Simulation summary

compound  symmetry  case  theory  result
CrB-type strontium monogermanide(001) surface  -  14.5-Å-thick slab  r2SCAN  nearest-neighbor distance averaged over all atoms 2.917 Å; film thickness (nucleus to nucleus) 13.07 Å; shortest interatomic distance 2.521 Å
WAl  Fd-3m  (001) surface, 10.9 Å film  r2SCAN  nearest-neighbor distance averaged over all atoms 2.659 Å; film thickness (nucleus to nucleus) 9.416 Å; shortest interatomic distance 2.620 Å
IrSb₂(010) surface  P2₁/c, No. 14  6.6-Å-thick slab  r2SCAN  nearest-neighbor distance averaged over all atoms 2.583 Å; film thickness (nucleus to nucleus) 5.172 Å; shortest interatomic distance 2.537 Å
ZrTiNi₂Ge₂(112̄0) surface  R3m, No. 160  4.0-Å-thick slab  r2SCAN  nearest-neighbor distance averaged over all atoms 2.323 Å; film thickness (nucleus to nucleus) 2.072 Å; shortest interatomic distance 2.204 Å
MgAg₂SiS₄(100) surface  I4̄2m, No. 121  13.7-Å-thick slab  HSE06  nearest-neighbor distance averaged over all atoms 2.240 Å; film thickness (nucleus to nucleus) 14.04 Å; shortest interatomic distance 2.072 Å
RbNa₂TaSe₄(100) surface  I4̄2m, No. 121  3.8-Å-thick slab  HSE06  nearest-neighbor distance averaged over all atoms 2.656 Å; film thickness (nucleus to nucleus) 2.726 Å; shortest interatomic distance 2.411 Å
MgLaZn(101̄0) surface  P6̄2m, No. 189  12.7-Å-thick slab  r2SCAN  nearest-neighbor distance averaged over all atoms 2.930 Å; film thickness (nucleus to nucleus) 11.60 Å; shortest interatomic distance 2.797 Å
LaRhGa₃(100) surface  I4mm, No. 107  8.6-Å-thick slab  r2SCAN  nearest-neighbor distance averaged over all atoms 2.611 Å; film thickness (nucleus to nucleus) 6.830 Å; shortest interatomic distance 2.455 Å
Sc₂In₂GaN₅(010) surface  Immm, No. 71  9.1-Å-thick slab  HSE06  nearest-neighbor distance averaged over all atoms 2.194 Å; film thickness (nucleus to nucleus) 6.908 Å; shortest interatomic distance 2.090 Å
YAuSi(101̄0) surface  P6̄2m, No. 189  6.0-Å-thick slab  r2SCAN  nearest-neighbor distance averaged over all atoms 2.700 Å; film thickness (nucleus to nucleus) 4.860 Å; shortest interatomic distance 2.577 Å
Sr₂Pd₂Ga  -  (100)-oriented slab, about 10 Å thick, orientation given in the ordered crystal's axes, with calcium in place of the outermost strontium  PBEsol  nearest-neighbor distance averaged over all atoms 2.697 Å; thickness between the outermost atoms 7.880 Å; nearest-neighbor distance between a substituted site and the rest of the film 3.000 Å
Pt₂Pd(110) surface  I4/mmm, No. 139  7.8-Å-thick slab  r2SCAN  nearest-neighbor distance averaged over all atoms 2.727 Å; film thickness (nucleus to nucleus) 5.973 Å; shortest interatomic distance 2.708 Å
Ba₃NF₃(010) surface  P2₁/m, No. 11  8.0-Å-thick slab  r2SCAN  nearest-neighbor distance averaged over all atoms 2.532 Å; film thickness (nucleus to nucleus) 6.269 Å; shortest interatomic distance 2.418 Å
Y2S3  Pnma  (010) surface, 3.8 Å film  HSE06  nearest-neighbor distance averaged over all atoms 2.603 Å; film thickness (nucleus to nucleus) 3.074 Å; shortest interatomic distance 2.569 Å
Sc2Mn3Ge  P63/mmc  (10-10) surface, 8.5 Å film  PBEsol  nearest-neighbor distance averaged over all atoms 2.426 Å; film thickness (nucleus to nucleus) 7.201 Å; shortest interatomic distance 2.013 Å
IrSnS₄  P2/m, No. 10  2D form, N = 2 layers  r2SCAN+D3(BJ)  nearest-neighbor distance averaged over all atoms 2.363 Å; thickness between the outermost atoms 7.273 Å; average interlayer spacing 4.668 Å
HfTaN₂(101̄0) surface  P3̄m1, No. 164  7.7-Å-thick slab  r2SCAN  nearest-neighbor distance averaged over all atoms 2.172 Å; film thickness (nucleus to nucleus) 6.364 Å; shortest interatomic distance 2.115 Å
YPt2Al  R-3m  (11-20) surface, 6.5 Å film  r2SCAN  nearest-neighbor distance averaged over all atoms 2.604 Å; film thickness (nucleus to nucleus) 4.173 Å; shortest interatomic distance 2.511 Å
Ba₂TlPCl₂(112̄0) surface  P6̄m2, No. 187  6.7-Å-thick slab  r2SCAN  nearest-neighbor distance averaged over all atoms 2.992 Å; film thickness (nucleus to nucleus) 4.525 Å; shortest interatomic distance 2.849 Å
PbCdI₄  C2/m, No. 12  2D form, 1-layer  HSE06+D3  nearest-neighbor distance averaged over all atoms 3.062 Å; thickness between the outermost atoms 3.645 Å; length of lattice vector a 4.410 Å; unit-cell edge length b 7.790 Å
Hf4MnRh3  P4/mmm  (110) surface, 6.8 Å film  PBEsol  nearest-neighbor distance averaged over all atoms 2.692 Å; film thickness (nucleus to nucleus) 4.713 Å; shortest interatomic distance 2.620 Å
Bi2InS4Cl  C2/m  (010) surface, 5.8 Å film  r2SCAN  nearest-neighbor distance averaged over all atoms 2.574 Å; film thickness (nucleus to nucleus) 4.390 Å; shortest interatomic distance 2.319 Å
AuHf(001) surface  P4/nmm, No. 129  18.8-Å-thick slab  r2SCAN  nearest-neighbor distance averaged over all atoms 2.817 Å; film thickness (nucleus to nucleus) 16.87 Å; shortest interatomic distance 2.747 Å
CuCoS₂  -  (112̄0)-oriented slab, about 12 Å thick, orientation given in the ordered crystal's axes, with cadmium in place of the outermost cobalt  PBEsol  nearest-neighbor distance averaged over all atoms 2.159 Å; thickness between the outermost atoms 10.52 Å; nearest-neighbor distance between a substituted site and the rest of the film 2.458 Å
BeZn4S5  I-4m2  (100) surface, 3.7 Å film  PBEsol  nearest-neighbor distance averaged over all atoms 2.170 Å; film thickness (nucleus to nucleus) 2.259 Å; shortest interatomic distance 1.994 Å
SrZnGa(112̄0) surface  P6₃/mmc, No. 194  4.5-Å-thick slab  r2SCAN  nearest-neighbor distance averaged over all atoms 2.707 Å; film thickness (nucleus to nucleus) 2.373 Å; shortest interatomic distance 2.413 Å
CoNi₅(001) surface  P2/m, No. 10  6.0-Å-thick slab  PBEsol  nearest-neighbor distance averaged over all atoms 2.417 Å; film thickness (nucleus to nucleus) 3.947 Å; shortest interatomic distance 2.415 Å
LaPt(110) surface  Fm3̄m, No. 225  16.8-Å-thick slab  r2SCAN  nearest-neighbor distance averaged over all atoms 2.929 Å; film thickness (nucleus to nucleus) 14.84 Å; shortest interatomic distance 2.855 Å
Sc₂BiO₂(101) surface  I4/mmm, No. 139  7.0-Å-thick slab  r2SCAN  nearest-neighbor distance averaged over all atoms 2.231 Å; film thickness (nucleus to nucleus) 5.613 Å; shortest interatomic distance 1.956 Å
SnSi₈C(112̄0) surface  R3m, No. 160  5.6-Å-thick slab  PBEsol  nearest-neighbor distance averaged over all atoms 2.218 Å; film thickness (nucleus to nucleus) 4.800 Å; shortest interatomic distance 1.594 Å
RbHgBiBr₆(112̄0) surface  P312, No. 149  11.0-Å-thick slab  r2SCAN  nearest-neighbor distance averaged over all atoms 2.738 Å; film thickness (nucleus to nucleus) 11.24 Å; shortest interatomic distance 2.482 Å
Fe₂Pd₈Al(100) surface  C2/m, No. 12  13.2-Å-thick slab  r2SCAN  nearest-neighbor distance averaged over all atoms 2.563 Å; film thickness (nucleus to nucleus) 11.83 Å; shortest interatomic distance 2.459 Å